Simulation summary

According to PBEsol, ordered In0.5Ga0.5Sb (space group P3m1) has a ΔHf of -0.07 eV per atom.
At the PBE level, VNbO4 (space group I-4m2) (alternating spin-up and spin-down (101) planes) shows a maximum local spin moment of 1.292 Bohr magnetons.
According to PET-OMat-S (machine-learned potential), CoNi2Al3 (space group C2/m) has a V/N of 11.9 Å3/atom.
According to GW (G0W0 from PBE), InGaAlN3 (space group P3m1) (+2.25% biaxial strain in the (0001) plane) has a theoretical energy gap of 1.41 eV.
According to PET-MAD-S 1.6 (machine-learned potential), ordered Au3Sn0.5Ge0.5 (space group Pmm2) (-0.8% biaxial strain parallel to (001)) (remark: doubtful: it relaxed to a cell whose proportions differ from the given one's by over 8%) has a strain-induced change in total energy of 0.588 meV per atom and a ⟨σ∥⟩ (tension positive) of -0.671 GPa.
According to RPBE, a sheet of NbSnS4 has a vacuum work function of 5.58 eV.
At the HSE06 level, Cs2Te (space group Fm-3m) shows a theoretical Eg^dir of 2.941 eV. As measured, Cs2Te (Pnma) has a band gap of 3.3 eV.
According to r2SCAN, Ga4NP3 (space group P-4m2) (+6.75% shear strain between [100] and [001]) has an electron band mass of 0.13 m0.